Computed values

r2SCAN gives an O atom (bonded to 2 In, 1 Ga and 1 Zn; 2.91 Å from the defect) at interstitial H (charge -1; as H on metal; nearest metals Zn at 1.7 Å, In at 2.1 Å, Zn at 2.9 Å, Ga at 3.0 Å and In at 3.2 Å) in amorphous InGaZnO4 (remark: such values missed their lab check; a learned potential made the glass; usually not the lowest form at this charge; includes a lasting rearrangement of the glass) a ¹⁷O C_Q of -1.37 MHz and a quadrupole asymmetry parameter η of 0.33.

RPBE//rev-vdW-DF2 predicts that the reaction Ru(dmpd)* → Ru(CH3C(CH2)CHC(CH2)CH2)* + H* on Ru(10-15) (dmpd: 2,4-dimethylpentadienyl) (remark: this method puts whole depositions too far uphill) has an energy of reaction with all species adsorbed separately of -0.12 eV.

B2GP-PLYP-D3(BJ)//ωB97X-D3(BJ) gives the gas-phase dissociative ionization e⁻ + InH(OEt) → In(OEt) + H⁺ + 2 e⁻ (remark: not checked against measurements) a thermochemical onset at 0 K of 14.31 eV.

optB88-vdW//rev-vdW-DF2 gives the decomposition of chemisorbed or physisorbed CH2NH to surface-bound CHNH and H on Si/Ti-terminated Ti5Si3(0001) (remark: not checked against measurements; the program warned about an electronic state) an energy of reaction with all species adsorbed separately of -1.51 eV.